lithium silver gallium telluride LiAgGa<sub>2</sub>Te<sub>4</sub> (#121) | BEEF-vdW (remark: without LO-TO splitting) | highest-frequency Γ mode without LO–TO splitting 358 cm^-1
Li2GeSSe2 (Cmc21) | HSE06 (remark: without LO-TO splitting) | highest-frequency Γ mode without LO–TO splitting 361 cm^-1
Ba-Mg-In compound BaMg<sub>2</sub>In<sub>2</sub> (#139) | r2SCAN (remark: without LO-TO splitting) | highest-frequency Γ mode without LO–TO splitting 203 cm^-1
LaAuGa2 (R-3m), -3% biaxial strain in the (0001) plane | HSE06 (remark: without LO-TO splitting) | highest-frequency Γ mode without LO–TO splitting 203 cm^-1
Co2MnNiB2 (Fmm2) | r2SCAN (remark: without LO-TO splitting) | highest-frequency Γ mode without LO–TO splitting 575 cm^-1
1T-niobium(IV) selenide, uniaxial strain ε = +1.5% along [1-100] | r2SCAN+D3(BJ) (remark: without LO-TO splitting) | highest-frequency Γ mode without LO–TO splitting 308 cm^-1
tantalum ruthenium germanide TaRu<sub>3</sub>Ge<sub>2</sub> (#123) | PET-OMat-S (machine-learned potential) (remark: without LO-TO splitting) | highest-frequency Γ mode without LO–TO splitting 252 cm^-1
Br1 S2 Sb2 Sc1 Se2 (#12), uniaxial strain ε = -2% along [010] | HSE06+D3(BJ) (remark: without LO-TO splitting) | highest-frequency Γ mode without LO–TO splitting 318 cm^-1
scandium copper silicide ScCuSi (#194), (0001) in-plane biaxial strain of -1.6% | PET-MAD-S 1.6 (machine-learned potential) (remark: without LO-TO splitting) | highest-frequency Γ mode without LO–TO splitting 380 cm^-1
Al1 In1 P1 Sb1 (#25), using the InGaPSb cell parameters | PET-OMat-S (machine-learned potential) (remark: without LO-TO splitting) | highest-frequency Γ mode without LO–TO splitting 366 cm^-1
Cd1 Mg3 Se3 Te1 (#160) | SevenNet-l3i5 (machine-learned potential) (remark: without LO-TO splitting) | highest-frequency Γ mode without LO–TO splitting 274 cm^-1
Cs1 H2 I4 K1 (#97) | HSE06 (remark: without LO-TO splitting) | highest-frequency Γ mode without LO–TO splitting 682 cm^-1